Relaxed structures from a DFT study of Y at the (10-11)[1-210] symmetric tilt grain boundary in hcp Ru

They can include metastable forms and reference structures, such as a clean host or a free molecule. Learned potentials proposed many of the starting structures, and made any amorphous part.

A slab (Ru140Y), relaxed in r2SCAN with the first 20 atoms held:
141
Lattice="6.7603 -4.8633 0 6.7603 4.8633 0 0 0 39.89" pbc="T T F"
Ru 7.432 -4.081 17.035
Ru 3.376 0.782 17.035
Ru 6.08 0.782 17.035
Ru 8.784 0.782 17.035
Ru 11.488 0.782 17.035
Ru 6.08 -2.662 18.92
Ru 8.784 -2.662 18.92
Ru 2.024 -0.418 18.92
Ru 4.728 -0.418 18.92
Ru 7.432 -0.418 18.92
Ru 10.136 -0.418 18.92
Ru 12.84 -0.418 18.92
Ru 4.728 2.201 18.92
Ru 7.432 2.201 18.92
Ru 10.136 2.201 18.92
Ru 7.432 -4.086 20.806
Ru 3.376 0.777 20.806
Ru 6.08 0.777 20.806
Ru 8.784 0.777 20.806
Ru 11.488 0.777 20.806
Y 8.785 -2.386 4.65
Ru 2.024 -0.743 6.48
Ru 4.749 -0.712 6.499
Ru 7.413 -0.695 6.477
Ru 10.154 -0.695 6.478
Ru 6.06 4.151 6.499
Ru 4.722 -3.36 6.776
Ru 7.416 -3.395 6.775
Ru 3.392 1.467 6.774
Ru 6.085 1.504 6.777
Ru 8.783 1.496 6.772
Ru 3.38 -1.84 8.436
Ru 6.086 -1.836 8.439
Ru 8.783 -1.847 8.408
Ru 4.72 3.028 8.44
Ru 7.426 3.023 8.436
Ru 2.022 0.381 8.762
Ru 4.742 0.393 8.789
Ru 7.437 0.424 8.791
Ru 10.127 0.424 8.791
Ru 12.824 0.393 8.789
Ru 4.725 -2.98 10.52
Ru 7.431 -2.985 10.509
Ru 3.375 1.878 10.509
Ru 6.081 1.884 10.521
Ru 8.783 1.872 10.51
Ru 6.076 -0.737 10.849
Ru 8.784 -0.748 10.845
Ru 11.492 -0.736 10.849
Ru 3.372 -0.74 10.856
Ru 7.436 4.123 10.855
Ru 6.081 -4.105 12.553
Ru 2.024 0.756 12.554
Ru 4.727 0.759 12.553
Ru 7.431 0.752 12.552
Ru 10.136 0.752 12.551
Ru 4.727 -1.864 12.905
Ru 7.434 -1.866 12.904
Ru 10.134 -1.866 12.904
Ru 6.08 2.999 12.905
Ru 8.784 2.997 12.907
Ru 0.671 -0.379 14.626
Ru 3.376 -0.379 14.626
Ru 6.08 -0.38 14.624
Ru 8.784 -0.381 14.624
Ru 11.487 -0.38 14.624
Ru 6.079 -2.996 14.941
Ru 8.784 -2.997 14.942
Ru 4.729 1.868 14.941
Ru 7.432 1.868 14.943
Ru 10.136 1.868 14.943
Ru 4.727 -1.507 16.642
Ru 7.431 -1.507 16.642
Ru 10.136 -1.507 16.642
Ru 6.08 3.356 16.642
Ru 8.783 3.356 16.642
Ru 4.728 -1.509 21.198
Ru 7.432 -1.509 21.198
Ru 10.136 -1.509 21.198
Ru 6.08 3.355 21.198
Ru 8.784 3.355 21.198
Ru 6.08 -2.999 22.897
Ru 8.785 -2.999 22.897
Ru 4.728 1.865 22.897
Ru 7.432 1.864 22.897
Ru 10.137 1.864 22.897
Ru 0.672 -0.382 23.218
Ru 3.376 -0.382 23.218
Ru 6.08 -0.382 23.218
Ru 8.784 -0.382 23.218
Ru 11.488 -0.382 23.218
Ru 4.728 -1.869 24.939
Ru 7.432 -1.869 24.939
Ru 10.136 -1.869 24.939
Ru 6.08 2.994 24.939
Ru 8.784 2.994 24.939
Ru 6.08 -4.112 25.283
Ru 2.023 0.751 25.283
Ru 4.727 0.751 25.283
Ru 7.432 0.751 25.283
Ru 10.136 0.751 25.283
Ru 3.376 -0.74 26.991
Ru 6.08 -0.74 26.991
Ru 8.784 -0.74 26.991
Ru 11.488 -0.74 26.991
Ru 7.432 4.123 26.991
Ru 4.728 -2.986 27.336
Ru 7.432 -2.986 27.336
Ru 3.376 1.877 27.336
Ru 6.08 1.877 27.336
Ru 8.784 1.877 27.336
Ru 2.024 0.383 29.039
Ru 4.728 0.383 29.039
Ru 7.432 0.383 29.039
Ru 10.136 0.383 29.039
Ru 12.84 0.383 29.039
Ru 3.375 -1.86 29.38
Ru 6.079 -1.86 29.38
Ru 8.783 -1.86 29.38
Ru 4.727 3.003 29.38
Ru 7.431 3.003 29.38
Ru 4.726 -3.342 31.129
Ru 7.43 -3.342 31.129
Ru 3.374 1.522 31.129
Ru 6.078 1.522 31.129
Ru 8.783 1.522 31.129
Ru 2.023 -0.715 31.453
Ru 4.727 -0.715 31.453
Ru 7.431 -0.715 31.453
Ru 10.135 -0.715 31.453
Ru 6.079 4.148 31.453
Ru 3.375 -2.251 33.11
Ru 6.079 -2.251 33.11
Ru 8.784 -2.251 33.11
Ru 4.727 2.613 33.11
Ru 7.431 2.612 33.11
Ru 0.672 0.406 33.39
Ru 3.376 0.406 33.39
Ru 6.08 0.406 33.39
Ru 8.784 0.406 33.39
Ru 11.488 0.406 33.39
